monoclinic P21/c ZrO₂ with 12.5% cation-site Yb doping and 3.12% of O sites vacant for charge compensation, relaxed lattice parameters and positions (zero stress), one Zr₂₈Yb₄O₆₂ SQS, no configurational averaging by r2SCAN+rVV10 → mean static k value at fixed strain 18.7, minimum principal value of the static relative permittivity tensor at fixed strain 15.9, second-largest principal static permittivity at constant strain 19.9, highest principal static relative permittivity at constant strain 20.4
Ruddlesden-Popper Sr2HfO4, (001) film at -2% biaxial strain, space group Pbca, the ideal Ruddlesden-Popper cell's axes a ≤ b, single domain at 0 K and fixed strain by DFT (PBEsol) (remark: not checked against measurements) → mean zero-frequency dielectric permittivity ε(0) 23.4, static out-of-plane permittivity 14.5, ε_s along a 27.8, static κ along the b axis 27.8, static permittivity parallel to the c axis 14.5
monoclinic (P21/c) ZrO2 with Zn on 3.12% of the cation sites and compensating vacancies on 1.56% of the O sites, clamped to the polar phase's (001) plane at -2% biaxial strain, in its own lowest orientation, one quasi-random Zr31ZnO63 cell by r2SCAN meta-GGA (remark: not checked against measurements) → mean static k value at fixed strain 19.0, ε_⊥ at constant strain (long axis ∥ film normal, twofold axis in the film plane) 16.3, one third of the trace of the optical dielectric tensor 4.84, minimum principal value of the static relative permittivity tensor at fixed strain 16.0, second-largest principal static permittivity at constant strain 20.2, highest principal static relative permittivity at constant strain 20.9
anatase TiO2 with 3 Te for Ti in 8 formula units, one quasi-random cell, stress-free, space group P1, the ideal anatase cell's axes a ≤ b, single domain at 0 K and fixed strain by DFT-LDA (remark: the same calculation in r2SCAN+rVV10 missed its lab check; the anatase cell is partly reconstructed; the cell is polar, so this may be a frozen ferroelectric's response) → mean zero-frequency dielectric permittivity ε(0) 31.1, ε_s along a 25.6, static κ along the b axis 26.0, static permittivity parallel to the c axis 41.7
Al,Si-codoped t-ZrO₂ (P42/nmc) with 6.25% Al and 3.12% Si on the cation sublattice and 1.56% of O sites vacant for charge compensation, relaxed lattice parameters and positions (zero stress), one Zr₂₉Al₂SiO₆₃ SQS, no configurational averaging by DFT-LDA (remark: the same calculation in r2SCAN+rVV10 missed its lab check; the cell is held, and may deform if free) → mean static k value at fixed strain 33.8, minimum principal value of the static relative permittivity tensor at fixed strain 25.5, second-largest principal static permittivity at constant strain 34.3, highest principal static relative permittivity at constant strain 41.7
indium-doped HfO₂ in the polar Pca2_1 phase, In on 6.25% of cation sites with compensating V_O on 1.56% of O sites, (001) film, equibiaxial strain -2%, one SQS realization, cell contents Hf₃₀In₂O₆₃ by DFT-LDA (remark: not checked against measurements) → mean static k value at fixed strain 19.7, ε_zz^S (static, z along the film normal) 20.8, one third of the trace of the optical dielectric tensor 5.13, static relative permittivity ε_r along the long axis a at constant strain 17.5, low-frequency dielectric constant along [010], clamped cell 20.8, ε_33^S (static, polar axis c) 20.8
tetragonal (P42/nmc) Hf0.5Zr0.5O2 with Gd on 6.25% of the cation sites and compensating vacancies on 1.56% of the O sites, clamped to the polar phase's (001) plane at -3% biaxial strain, in its own lowest orientation, one quasi-random Hf15Zr15Gd2O63 cell by DFT (PBEsol) (remark: the same calculation in r2SCAN+rVV10 missed its lab check) → mean static k value at fixed strain 42.5, static dielectric constant ε_33 along the film normal (fixed strain, 4-fold axis along the normal) 22.0, minimum principal value of the static relative permittivity tensor at fixed strain 22.0, second-largest principal static permittivity at constant strain 49.6, highest principal static relative permittivity at constant strain 55.9
titanium-doped ZrO₂ in the polar Pca2_1 phase, Ti on 6.25% of cation sites, (111) film, equibiaxial strain -2%, one SQS realization, cell contents Zr₃₀Ti₂O₆₄ by r2SCAN meta-GGA (remark: not checked against measurements) → mean static k value at fixed strain 26.3, ε_zz^S (static, z along the film normal) 27.9, one third of the trace of the optical dielectric tensor 5.16, static relative permittivity ε_r along the long axis a at constant strain 22.3, low-frequency dielectric constant along [010], clamped cell 27.9, ε_33^S (static, polar axis c) 28.7
anatase-type TiO₂ with Ti-site co-doping by 4 In and 4 Sb per 8 formula units, lowest in energy of the arrangements tried, relaxed to σ_ij = 0, I4̄m2 space group, ideal anatase frame with a ≤ b, one domain, fixed-strain response at 0 K by r2SCAN+rVV10 with PBEsol's Born charges and ε∞ (remark: this method missed its lab check) → mean zero-frequency dielectric permittivity ε(0) 10.0, ε_s along a 10.3, static κ along the b axis 10.3, static permittivity parallel to the c axis 9.44
polar orthorhombic (Pca21) HfO2 with Y on 12.5% of the cation sites and compensating vacancies on 3.12% of the O sites, (111) film at 0% biaxial strain, one quasi-random Hf28Y4O62 cell by DFT (PBEsol) (remark: not checked against measurements) → mean static k value at fixed strain 23.7, ε_zz^S (static, z along the film normal) 23.0, one third of the trace of the optical dielectric tensor 4.97, static relative permittivity ε_r along the long axis a at constant strain 20.4, low-frequency dielectric constant along [010], clamped cell 24.1, ε_33^S (static, polar axis c) 26.8
Y,Ti-codoped t-Hf₀.₅Zr₀.₅O₂ (P42/nmc) with 6.25% Y and 3.12% Ti on the cation sublattice and 1.56% of O sites vacant for charge compensation, relaxed lattice parameters and positions (zero stress), one Zr₁₅Hf₁₄Y₂TiO₆₃ SQS, no configurational averaging by DFT-LDA (remark: the same calculation in r2SCAN+rVV10 missed its lab check) → mean static k value at fixed strain 35.1, minimum principal value of the static relative permittivity tensor at fixed strain 23.2, second-largest principal static permittivity at constant strain 40.9, highest principal static relative permittivity at constant strain 41.2
anatase-structured TiO₂–SnO₂ ordered as a (001) superlattice, 3 and 1 cation planes in turn, stress-free, space group P-4m2, the ideal anatase cell's axes a ≤ b, single domain at 0 K and fixed strain by DFT (PBEsol) (remark: the same calculation in r2SCAN+rVV10 missed its lab check) → mean zero-frequency dielectric permittivity ε(0) 51.0, static permittivity ε_⊥ perpendicular to the layers 18.7, ε_s along a 67.2, static κ along the b axis 67.2, static permittivity parallel to the c axis 18.7
silicon-doped Hf₀.₅Zr₀.₅O₂ in the polar Pca2_1 phase, Si on 6.25% of cation sites, (001) film, equibiaxial strain -3%, one SQS realization, cell contents Hf₁₅Zr₁₅Si₂O₆₄ by DFT-LDA (remark: not checked against measurements) → mean static k value at fixed strain 21.3, ε_zz^S (static, z along the film normal) 23.7, one third of the trace of the optical dielectric tensor 5.27, static relative permittivity ε_r along the long axis a at constant strain 18.6, low-frequency dielectric constant along [010], clamped cell 21.5, ε_33^S (static, polar axis c) 23.7
t-HfO₂:Ga (P42/nmc) with 18.8% Ga on the cation sublattice and 4.69% charge-compensating V_O on the O sublattice, relaxed lattice parameters and positions (zero stress), one Hf₂₆Ga₆O₆₁ SQS, no configurational averaging by HSE06 hybrid DFT (remark: the same calculation in r2SCAN+rVV10 missed its lab check; the tetragonal cell is distorted, and is tetragonal only on average) → mean static k value at fixed strain 22.7, minimum principal value of the static relative permittivity tensor at fixed strain 18.4, second-largest principal static permittivity at constant strain 23.4, highest principal static relative permittivity at constant strain 26.2
polar orthorhombic (Pca21) Hf0.5Zr0.5O2 with La on 3.12% of the cation sites, Al on 3.12% of the cation sites and compensating vacancies on 1.56% of the O sites, stress-free, one quasi-random Hf15Zr15LaAlO63 cell by HSE06 hybrid DFT → mean static k value at fixed strain 23.1, static relative permittivity ε_r along the long axis a at constant strain 20.7, low-frequency dielectric constant along [010], clamped cell 23.8, ε_33^S (static, polar axis c) 24.8
Ca-doped t-ZrO₂ (P42/nmc) with 3.12% cation substitution, 1.56% charge-compensating and 3.12% uncompensated O vacancies per O site, relaxed lattice parameters and positions (zero stress), one Zr₃₁CaO₆₁ SQS, no configurational averaging by r2SCAN meta-GGA (remark: the same calculation in r2SCAN+rVV10 missed its lab check) → mean static k value at fixed strain 53.3, minimum principal value of the static relative permittivity tensor at fixed strain 20.1, second-largest principal static permittivity at constant strain 62.0, highest principal static relative permittivity at constant strain 78.0
P21/c monoclinic HfO₂ with 3.12% Gd and 3.12% Sc cation-site substitution and 1.56% compensating O-site vacancies, relaxed lattice parameters and positions (zero stress), one Hf₃₀GdScO₆₃ SQS, no configurational averaging by HSE06 hybrid DFT → mean static k value at fixed strain 16.9, minimum principal value of the static relative permittivity tensor at fixed strain 14.4, second-largest principal static permittivity at constant strain 17.4, highest principal static relative permittivity at constant strain 18.8
monoclinic (P21/c) ZrO2 with Gd on 6.25% of the cation sites and Nb on 6.25% of the cation sites, stress-free, one quasi-random Zr28Gd2Nb2O64 cell by HSE06 hybrid DFT → mean static k value at fixed strain 20.4, minimum principal value of the static relative permittivity tensor at fixed strain 16.8, second-largest principal static permittivity at constant strain 21.3, highest principal static relative permittivity at constant strain 23.2
polar orthorhombic (Pca21) HfO2 with Mg on 3.12% of the cation sites and compensating vacancies on 1.56% of the O sites, (111) film at -1% biaxial strain, one quasi-random Hf31MgO63 cell by DFT (PBEsol) (remark: not checked against measurements) → mean static k value at fixed strain 21.5, ε_zz^S (static, z along the film normal) 22.5, one third of the trace of the optical dielectric tensor 5.06, static relative permittivity ε_r along the long axis a at constant strain 19.2, low-frequency dielectric constant along [010], clamped cell 23.1, ε_33^S (static, polar axis c) 22.1
barium-doped Hf₀.₅Zr₀.₅O₂ in the polar Pca2_1 phase, Ba on 3.12% of cation sites with compensating V_O on 1.56% of O sites, (001) film, equibiaxial strain -1%, one SQS realization, cell contents Zr₁₆Hf₁₅BaO₆₃ by DFT (PBEsol) (remark: not checked against measurements) → mean static k value at fixed strain 23.7, ε_zz^S (static, z along the film normal) 25.3, one third of the trace of the optical dielectric tensor 5.31, static relative permittivity ε_r along the long axis a at constant strain 21.0, low-frequency dielectric constant along [010], clamped cell 24.8, ε_33^S (static, polar axis c) 25.3
Lu,Ta-codoped polar orthorhombic HfO₂ (Pca2₁) with 12.5% Lu and 12.5% Ta on the cation sites, relaxed lattice parameters and positions (zero stress), one Hf₂₄Lu₄Ta₄O₆₄ SQS, no configurational averaging by HSE06 hybrid DFT → mean static k value at fixed strain 22.0, static relative permittivity ε_r along the long axis a at constant strain 19.4, low-frequency dielectric constant along [010], clamped cell 24.1, ε_33^S (static, polar axis c) 22.6
P21/c monoclinic HfO₂ with 3.12% La and 3.12% Gd cation-site substitution and 1.56% compensating O-site vacancies, relaxed lattice parameters and positions (zero stress), one Hf₃₀LaGdO₆₃ SQS, no configurational averaging by DFT (PBEsol) → mean static k value at fixed strain 18.7, minimum principal value of the static relative permittivity tensor at fixed strain 15.7, second-largest principal static permittivity at constant strain 19.6, highest principal static relative permittivity at constant strain 20.9
monoclinic P21/c HfO₂ co-doped with Al (6.25%) and Ta (6.25%) on the cation sublattice, relaxed lattice parameters and positions (zero stress), one Hf₂₈Al₂Ta₂O₆₄ SQS, no configurational averaging by DFT-LDA → mean static k value at fixed strain 18.0, minimum principal value of the static relative permittivity tensor at fixed strain 14.8, second-largest principal static permittivity at constant strain 18.8, highest principal static relative permittivity at constant strain 20.4
tetragonal (P42/nmc) ZrO2, clamped to the polar phase's (101) plane at -2% biaxial strain, in its own lowest orientation by DFT (PBEsol) (remark: the same calculation in r2SCAN+rVV10 missed its lab check) → mean static k value at fixed strain 40.7, out-of-plane static permittivity at fixed strain, fourfold axis about 45° from the film normal 40.6, minimum principal value of the static relative permittivity tensor at fixed strain 19.3, second-largest principal static permittivity at constant strain 46.4, highest principal static relative permittivity at constant strain 56.6
rutile TiO₂, (110) film at -1% biaxial strain, space group Imma, the ideal rutile cell's axes a ≤ b, single domain at 0 K and fixed strain by DFT (PBEsol) (remark: the same calculation in r2SCAN+rVV10 missed its lab check; undoped rutile TiO2 comes out much too soft) → mean zero-frequency dielectric permittivity ε(0) 187, static out-of-plane permittivity 171, ε_s along a 141, static κ along the b axis 141, static permittivity parallel to the c axis 280
Al,Y-codoped t-ZrO₂ (P42/nmc) with 6.25% Al and 6.25% Y on the cation sublattice and 3.12% of O sites vacant for charge compensation, relaxed lattice parameters and positions (zero stress), one Zr₂₈Al₂Y₂O₆₂ SQS, no configurational averaging by DFT (PBEsol) (remark: the same calculation in r2SCAN+rVV10 missed its lab check) → mean static k value at fixed strain 36.6, minimum principal value of the static relative permittivity tensor at fixed strain 28.3, second-largest principal static permittivity at constant strain 38.0, highest principal static relative permittivity at constant strain 43.6
polar orthorhombic (Pca21) Hf0.5Zr0.5O2 with Y on 6.25% of the cation sites and compensating vacancies on 1.56% of the O sites, (111) film at -1% biaxial strain, one quasi-random Hf15Zr15Y2O63 cell by DFT-LDA (remark: not checked against measurements) → mean static k value at fixed strain 22.3, ε_zz^S (static, z along the film normal) 22.5, one third of the trace of the optical dielectric tensor 5.25, static relative permittivity ε_r along the long axis a at constant strain 19.4, low-frequency dielectric constant along [010], clamped cell 23.7, ε_33^S (static, polar axis c) 23.8
perovskite SrHfO₃:Al,F (1 Al_Hf + 1 F_O per 8 f.u.), stress-free P1 cell, most stable ordering found, pseudocubic frame with a ≤ b ≤ c, single-domain state at 0 K, strain held fixed by DFT (PBEsol) (remark: the same calculation in r2SCAN+rVV10 missed its lab check) → mean zero-frequency dielectric permittivity ε(0) 29.5, ε_s along a 28.5, static κ along the b axis 27.7, static permittivity parallel to the c axis 32.2
Al-substituted rutile TiO₂ with interstitial hydrogen (8-f.u. supercell, 1 Al_Ti, 1 H_i), lowest-energy arrangement identified, unstressed, P1, a ≤ b in the ideal rutile setting, single-domain constant-strain response at 0 K by r2SCAN+rVV10 with PBEsol's Born charges and ε∞ (remark: this method missed its lab check; undoped rutile TiO2 comes out much too soft) → mean zero-frequency dielectric permittivity ε(0) 97.0, ε_s along a 77.0, static κ along the b axis 88.8, static permittivity parallel to the c axis 125
tetragonal Hf₀.₅Zr₀.₅O₂:Ti (P42/nmc, Ti at 6.25% of cations), epitaxially strained to the (111) plane of the polar phase at +2% biaxial strain, in its own lowest-energy orientation, single Hf₁₅Zr₁₅Ti₂O₆₄ SQS by r2SCAN meta-GGA (remark: the same calculation in r2SCAN+rVV10 missed its lab check; the tetragonal cell is distorted, and is tetragonal only on average) → mean static k value at fixed strain 52.6, out-of-plane static permittivity at fixed strain, fourfold axis about 55° from the film normal 35.0, minimum principal value of the static relative permittivity tensor at fixed strain 18.9, second-largest principal static permittivity at constant strain 42.3, highest principal static relative permittivity at constant strain 96.6
monoclinic P21/c Hf₀.₅Zr₀.₅O₂ with 18.8% cation-site Lu doping and 4.69% of O sites vacant for charge compensation, relaxed lattice parameters and positions (zero stress), one Hf₁₃Zr₁₃Lu₆O₆₁ SQS, no configurational averaging by r2SCAN meta-GGA → mean static k value at fixed strain 18.1, minimum principal value of the static relative permittivity tensor at fixed strain 16.1, second-largest principal static permittivity at constant strain 18.4, highest principal static relative permittivity at constant strain 19.9
t-Hf₀.₅Zr₀.₅O₂:Gd (P42/nmc) with 6.25% Gd on the cation sublattice and 1.56% charge-compensating V_O on the O sublattice, relaxed lattice parameters and positions (zero stress), one Hf₁₅Zr₁₅Gd₂O₆₃ SQS, no configurational averaging by r2SCAN meta-GGA (remark: the same calculation in r2SCAN+rVV10 missed its lab check; the tetragonal cell is distorted, and is tetragonal only on average; the cell is held, and may deform if free) → mean static k value at fixed strain 38.4, minimum principal value of the static relative permittivity tensor at fixed strain 21.7, second-largest principal static permittivity at constant strain 43.0, highest principal static relative permittivity at constant strain 50.6